First-principles data

Q: What does PBEsol on rescaled r²SCAN geometries give for Bᵢ migration in Ni₂Al₃ in P3̄m1 (stable configuration: substitutional B on the Ni sublattice plus the ejected Ni atom) (remark: not checked against measurements; the lowest interstitial has a host atom off its site, which may take a high barrier to reach; in the undisturbed crystal it would dissolve less, bind to vacancies more strongly and perhaps move faster; reaching this path from the most stable site may cost more)?
A: The migration energy Em within the (001) plane excluding ZPE is 0.78 eV and the diffusion barrier in the (001) plane with r2SCAN zero-point correction is 0.79 eV.